Calculated properties

[r2SCAN] Y2Ni3 (Fdd2): number of 4d electrons per yttrium atom in filled states = 2.2, yttrium 4d band centre (filled states only, Fermi level at zero) = -2.34 eV, number of 3d electrons per nickel atom in filled states = 8.9, nickel 3d band centre (filled states only, Fermi level at zero) = -1.96 eV
[r2SCAN] Ti45Se16 (C2/m): number of 3d electrons per titanium atom in filled states = 3.0, titanium 3d band centre (filled states only, Fermi level at zero) = -1.41 eV, number of 4p electrons per selenium atom in filled states = 4.5, selenium 4p band centre (filled states only, Fermi level at zero) = -5.74 eV
[r2SCAN] hexagonal LuYO3 (P6_3/mmc, no. 194): number of 2p electrons per oxygen atom in filled states = 4.9, occupied O 2p band center relative to the valence band maximum = -2.05 eV
[r2SCAN+rVV10] monoclinic Ca12P5N2 (C2/m, no. 12): number of 3p electrons per phosphorus atom in filled states = 4.9, phosphorus 3p band centre (filled states only, Fermi level at zero) = -2.71 eV, number of 2p electrons per nitrogen atom in filled states = 4.9, nitrogen 2p band centre (filled states only, Fermi level at zero) = -2.65 eV